LAK on r2SCAN geometries gives a Zn atom (bonded to 4 O at 1.96 to 2.06 Å) (the highest in coupling of 3 such) in amorphous gallium zinc oxide with an atomic Ga:Zn ratio of 1:5 (pristine, quenched model 4) (remark: such values missed their lab check; a learned potential made the glass) a nuclear quadrupole coupling constant C_Q of ⁶⁷Zn of 22.8 MHz. r2SCAN with semicore states predicts that a Zn atom (bonded to 4 O at 1.90 to 1.97 Å) in amorphous indium zinc oxide with an atomic In:Zn ratio of 1:5 (pristine, quenched model 6) (remark: such values missed their lab check; a learned potential made the glass) has a nuclear quadrupole coupling constant C_Q of ⁶⁷Zn of 21.1 MHz. DFT (r2SCAN) predicts that a Zn atom (bonded to 4 O; 3.67 Å from the defect) at an O vacancy holding one H (charge +1; as H on metal; the missing O was bonded to 1 In, 1 Ga and 2 Zn; nearest metals Zn at 1.8 Å, Zn at 1.9 Å, In at 2.2 Å, Ga at 2.3 Å and Zn at 3.4 Å) in amorphous multicomponent oxide with In, Ga and Zn cations in a mole ratio of 2:1:3 (remark: such values missed their lab check; a learned potential made the glass) has a nuclear quadrupole coupling constant C_Q of ⁶⁷Zn of -29.5 MHz and an electric-field-gradient (EFG) asymmetry η of 0.59. LAK on r2SCAN geometries gives a Zn atom (bonded to 4 O; 3.80 Å from the defect) at an O vacancy holding one H (charge -1; as H on metal; the missing O was bonded to 3 In; nearest metals In at 1.7 Å, In at 1.8 Å, In at 2.2 Å, Zn at 3.1 Å and In at 3.2 Å) in InGaZnO4 in the amorphous phase (remark: such values missed their lab check; a learned potential made the glass; it may ionize in a larger cell; metals trap two of the electrons, and in HSE06 such forms are almost never as stable as charge +1) a nuclear quadrupole coupling constant C_Q of ⁶⁷Zn of 20.0 MHz.